DFT results

ZnIrNb [P-62m], Ga at the Zn position (Ga_{Zn}), 1 in every 9 substituted
functional: vdW-DF3-opt1
remark: doubtful: it includes the strain energy of another functional's geometry
substitution energy: -0.62 eV

Ba3Sc2Bi4 [C2/m], (010) surface, 9.9 Å film
functional: PBEsol
ionisation energy: 3.53 eV

Y8As3Te4S [R-3m], neutral S-on-Te antisite (S_{Te}) (site 1 of 2), 32 atoms per supercell
functional: LDA
density of states N(E) averaged over approximately E_F ± 0.4 eV: 0.390 states/eV per atom

Al8Pt5Ru3 [Pm-3m]
functional: LAK
cell volume per atom: 14.0 Å3/atom

Fe4La4Si5Ge3 [Cm]
functional: HISS
density of states N(E) averaged over approximately E_F ± 0.4 eV: 0.333 states/eV per atom

Ba3Zn2P4 [C2/m]
functional: PBEsol
average distance between Zn and its 4 nearest neighbours: 2.497 angstrom

Zn4Ir2Ca [I4/mmm], neutral missing Ca atom (v_{Ca}), 28 atoms per supercell
functional: HSE06
density of states N(E) averaged over approximately E_F ± 0.4 eV: 0.383 states/eV per atom

Ru2ZnAl3 [P4/mmm]
functional: r2SCAN-L
calculated bandgap energy: 0.00 eV

Fe2CoSnN [P4/mmm], neutral N-on-Sn antisite, 30-atom cell, from the pure elements
functional: SOGGA11
remark: doubtful: it includes the strain energy of another functional's geometry
E_f: 2.52 eV

GaN, (110) film, about 8 Å thick, with aluminum in place of the outermost gallium
functional: PBEsol
density of states N(E) averaged over approximately E_F ± 0.2 eV: 0.057 states/eV per atom

Ni3Ge, (100) film, about 9 Å thick, with palladium in place of the outermost nickel
functional: HISS
density of states N(E) averaged over approximately E_F ± 0.2 eV: 0.340 states/eV per atom

TiSiO4, (010) film, slab thickness of about 9 Å, indexed in the ordered cell, O atoms nearest the surface replaced with Se
functional: PBEsol
density of states N(E) averaged over approximately E_F ± 0.2 eV: 0.313 states/eV per atom
spin polarization near E_F: 49.33 %
largest atomic spin magnetic moment: 0.313 Bohr magnetons

BiTl2ScS4 [P2/m], neutral missing Tl atom (v_{Tl}) (site 1 of 2), vs. pure elements, 32 atoms/cell
functional: PET-MAD-S 1.6 (machine-learned potential)
E_f: 0.94 eV

MnMoWV [F-43m], neutral vanadium-on-Mn antisite, vs. pure elements, 32 atoms/cell
functional: r2SCAN+rVV10
remark: doubtful: the cells may be in different spin or electronic states, so their differences needn't come from the stated change
E_f: -1.06 eV

CoRu4Mo [P-6m2]
functional: r2SCAN
net spin moment: 0.30 Bohr magnetons per atom

BeB2C2 [Pmmn], Hg at the B position (Hg_{B}) (site 3 of 3), 1 in every 16 substituted
functional: r2SCAN
remark: doubtful: the moment doesn't fit the electron count, so bands are partly filled on this k-mesh
M_tot per cell: 1.237 Bohr magnetons
largest atomic spin magnetic moment: 0.178 Bohr magnetons

RbCaCl3 [P4/mbm]
functional: r2SCAN
calculated bandgap energy: 5.98 eV

Ge2N2O [Cmc21]
functional: HSE06
calculated largest spacing between adjacent energy levels near the Fermi level: 4.450 eV
calculated energy gap between occupied and unoccupied states: 4.450 eV

MgLa2MoO6 [R-3], neutral Mg-on-La antisite, 30-atom cell, from the pure elements
functional: PBEsol
E_f: 2.67 eV

In2Y3La [Pmc21]
functional: PBEsol
a-axis lattice constant: 5.381 angstrom
lattice constant b: 9.412 angstrom
c-axis length: 6.661 angstrom
ρ: 6.255 g/cm³
average nearest-neighbor distance ⟨d_NN⟩: 3.169 angstrom
shortest interatomic distance d_min: 3.055 angstrom

Sn3Cu2AuPd6 [Pmmm], Ga at the Cu position (Ga_{Cu}), 25% Ga doping
functional: rev-vdW-DF2
density of states N(E) averaged over approximately E_F ± 0.4 eV: 0.439 states/eV per atom

Al2B5N5As2 [R3m]
functional: LDA
remark: doubtful: it includes the strain energy of another functional's geometry
formation energy: -0.65 eV per atom

KSr2RuO5 [Immm], (100) surface, 7.7 Å film
functional: HISS
remark: not the ground state
largest atomic spin magnetic moment: 1.876 Bohr magnetons

Zn2Sr(10-10) surface [P63/mmc], 15.0 Å thin film
functional: PBEsol
vacuum work function: 2.48 eV

AuRh2Mg8 [P-1], neutral H interstitial (H_{i}), vs. pure elements, 33 atoms/cell
functional: PET-OMat-S (machine-learned potential)
E_f: -0.21 eV

AuLiP2 [Cc], Pd at the Au position (Pd_{Au}), 1 in every 10 substituted
functional: r2SCAN
a-axis lattice constant: 6.524 angstrom
lattice constant b: 9.506 angstrom
c-axis length: 5.430 angstrom
average distance from the dopant site to its 2 nearest neighbors: 2.340 angstrom
relative change in volume per atom: -1.269 %

tetragonal TaAgO3(101) surface, 9.6 Å thin film
functional: r2SCAN
ionisation energy: 6.59 eV

CuNiSr2As2 [P-6m2]
functional: MS2
remark: doubtful
density of states N(E) averaged over approximately E_F ± 0.4 eV: 0.360 states/eV per atom

Mo2WS6 [Cm], sheet, 4L
functional: HSE06+D3(BJ)
calculated minimum direct band gap: 1.392 eV
hole effective mass m_h* harmonically averaged over directions: 0.800 m₀

NbTa5S8 [Pm]
functional: rMS-RPBEl
remark: doubtful: it includes the strain energy of another functional's geometry
mixing energy relative to Nb3S4 and Ta3S4 in the P63/m structure: -2.717 meV/atom

Al6CuRu3(010) surface [Amm2], 4.3 Å thin film
functional: r2SCAN
remark: doubtful
density of states N(E) averaged over approximately E_F ± 0.2 eV: 0.484 states/eV per atom

Ga3Co2Sr [Cmcm], neutral Co self-interstitial (Co_{i}), vs. pure elements, 24 atoms/cell
functional: optB88-vdW
remark: doubtful: it includes the strain energy of another functional's geometry
E_f: 2.40 eV